First-principles data

r2SCAN+rVV10 gives the reaction O-H* + Ru(acac)3 → O-Ru(acac)2* + Hacac (Ru(acac)3 = tris(acetylacetonato)ruthenium) at a full inhibitor layer of bis(dimethylamino)dimethylsilane (bound by SiMe2(NMe2)2 + H* → SiC4H12N* + C2H7N; 0.7 per nm²) on methylated amorphous SiO2 (a model of SiOCH), with 2.8 Si-CH3 and 1.4 OH per nm² (1.45 nm² cell) (remark: not checked against measurements; crowded by its periodic images; one patch of a glass that a learned potential made; the slab may have a lower form) a barrier height measured from the adsorbed state of 2.51 eV. r2SCAN+rVV10 gives the reaction Si2Cl6(g) → Si2Cl5* + Cl* (dissociative adsorption) at two neighbouring rebonded atoms at a step's foot (bare Si and bare Si) on stepped Si(001)-(2×1) with rebonded SB steps, H-terminated except at the reaction site (4.73 nm² cell) (remark: this method missed its lab check on barriers; a higher saddle may lie on the way; the saddle covers only part of the step) a ΔE‡ (from the adsorbed state) of 0.79 eV, an E<sub>TS</sub> relative to separated reactants of -0.48 eV, a reverse barrier of 2.37 eV and an energetic span δE, max(E<sub>j</sub> − E<sub>i</sub>) with state j after state i of 0.79 eV.